First-principles data

MgZrNi2 in Fm-3m, (110) surface, 4.4 Å film; PBEsol+DMFT; long-time d-shell moment in the paramagnet (maximum over sites) 0.048 Bohr magnetons; largest instantaneous d-shell moment m_inst 0.985 Bohr magnetons; QP mass enhancement 1.125
NaRhSe2 in R-3m, rhodium-site chromium, 1 in every 7 substituted; PBEsol+DMFT; long-time d-shell moment in the paramagnet (maximum over sites) 3.218 Bohr magnetons; largest instantaneous d-shell moment m_inst 3.411 Bohr magnetons
Ca2Mn2O2SSe in P1, neutral missing oxygen atom (site 2 of 2), calculated in a cell of 32 atoms; PBEsol+DMFT; long-time d-shell moment in the paramagnet (maximum over sites) 4.831 Bohr magnetons; largest instantaneous d-shell moment m_inst 4.849 Bohr magnetons
TiTaO4 in Cmm2, titanium-site platinum (site 2 of 3), 1 in every 6 substituted; PBEsol+DMFT; long-time d-shell moment in the paramagnet (maximum over sites) 0.883 Bohr magnetons; largest instantaneous d-shell moment m_inst 1.376 Bohr magnetons
Mo2V2S3Te5 in P3m1, Sb substituting for Mo (site 1 of 2), 1 in 6; PBEsol+DMFT; long-time d-shell moment in the paramagnet (maximum over sites) 0.808 Bohr magnetons; largest instantaneous d-shell moment m_inst 2.030 Bohr magnetons
RuMn3S6 in R-3; PBEsol+DMFT (remark: not the ground state); long-time d-shell moment in the paramagnet (maximum over sites) 2.636 Bohr magnetons; largest instantaneous d-shell moment m_inst 2.997 Bohr magnetons
MgCrFe2B4 in Pmmm, boron-site nitrogen (3-fold site), 1 in every 16 substituted; PBEsol+DMFT; long-time d-shell moment in the paramagnet (maximum over sites) 1.109 Bohr magnetons; largest instantaneous d-shell moment m_inst 1.985 Bohr magnetons
YNbAsO in P4/nmm, (100) surface, 3.9 Å film; PBEsol+DMFT; long-time d-shell moment in the paramagnet (maximum over sites) 0.155 Bohr magnetons; largest instantaneous d-shell moment m_inst 1.734 Bohr magnetons; QP mass enhancement 1.115
CuGeO3 in C2/m; PBEsol+DMFT (remark: not the ground state); long-time d-shell moment in the paramagnet (maximum over sites) 0.872 Bohr magnetons; largest instantaneous d-shell moment m_inst 0.947 Bohr magnetons
Heusler Co2MnGa in Fm-3m, Bi substituting for Co, 1 in 16; PBEsol+DMFT; long-time d-shell moment in the paramagnet (maximum over sites) 3.414 Bohr magnetons; largest instantaneous d-shell moment m_inst 3.600 Bohr magnetons
RhSb3Se8 in R-3m; PBEsol+DMFT; long-time d-shell moment in the paramagnet (maximum over sites) 0.051 Bohr magnetons; largest instantaneous d-shell moment m_inst 1.209 Bohr magnetons; QP mass enhancement 1.012
Zr6VSb2 in P31m, neutral missing zirconium atom (11-fold site), calculated in a cell of 27 atoms; PBEsol+DMFT; long-time d-shell moment in the paramagnet (maximum over sites) 0.322 Bohr magnetons; largest instantaneous d-shell moment m_inst 1.939 Bohr magnetons
FeIr2Zn in P4/mmm, zinc-site aluminum, 1 in every 8 substituted; PBEsol+DMFT; long-time d-shell moment in the paramagnet (maximum over sites) 1.488 Bohr magnetons; largest instantaneous d-shell moment m_inst 2.228 Bohr magnetons
Cr6AlP in Pm-3; PBEsol+DMFT; long-time d-shell moment in the paramagnet (maximum over sites) 0.156 Bohr magnetons; largest instantaneous d-shell moment m_inst 1.937 Bohr magnetons
TiMn2Ga3 in Cmmm; PBEsol+DMFT; long-time d-shell moment in the paramagnet (maximum over sites) 2.615 Bohr magnetons; largest instantaneous d-shell moment m_inst 3.027 Bohr magnetons
Y2CuCo3Ge4 in P-4m2, neutral copper antisite on the cobalt site (4-fold site), calculated in a cell of 30 atoms; PBEsol+DMFT; long-time d-shell moment in the paramagnet (maximum over sites) 0.497 Bohr magnetons; largest instantaneous d-shell moment m_inst 1.468 Bohr magnetons
Ni2GeO4 in Fd-3m, nickel-site silicon, 1 in every 8 substituted; PBEsol+DMFT; long-time d-shell moment in the paramagnet (maximum over sites) 1.879 Bohr magnetons; largest instantaneous d-shell moment m_inst 1.913 Bohr magnetons
Zr4RuAlC2(11-20) slab in P-6m2, 4.9 Å thick film; PBEsol+DMFT; long-time d-shell moment in the paramagnet (maximum over sites) 0.269 Bohr magnetons; largest instantaneous d-shell moment m_inst 1.526 Bohr magnetons; QP mass enhancement 1.114
La2MnPt9 in P4/mmm, neutral Mn-on-Pt antisite (site 1 of 4), 24-atom cell; PBEsol+DMFT; long-time d-shell moment in the paramagnet (maximum over sites) 4.032 Bohr magnetons; largest instantaneous d-shell moment m_inst 4.122 Bohr magnetons
SrCuCrAs2 in I-4m2, strontium-site calcium, 1 in every 5 substituted; PBEsol+DMFT; long-time d-shell moment in the paramagnet (maximum over sites) 3.341 Bohr magnetons; largest instantaneous d-shell moment m_inst 3.641 Bohr magnetons
Fe2Cu4Al5In3 in C2; PBEsol+DMFT; long-time d-shell moment in the paramagnet (maximum over sites) 1.159 Bohr magnetons; largest instantaneous d-shell moment m_inst 1.913 Bohr magnetons; QP mass enhancement 2.389
Ru2FeAl in P4/mmm; PBEsol+DMFT; long-time d-shell moment in the paramagnet (maximum over sites) 2.374 Bohr magnetons; largest instantaneous d-shell moment m_inst 2.663 Bohr magnetons
Hf2VZn in P4/mmm; PBEsol+DMFT; long-time d-shell moment in the paramagnet (maximum over sites) 1.280 Bohr magnetons; largest instantaneous d-shell moment m_inst 2.207 Bohr magnetons; QP mass enhancement 1.973
CrPdAs in Pnma; PBEsol+DMFT; long-time d-shell moment in the paramagnet (maximum over sites) 3.701 Bohr magnetons; largest instantaneous d-shell moment m_inst 3.906 Bohr magnetons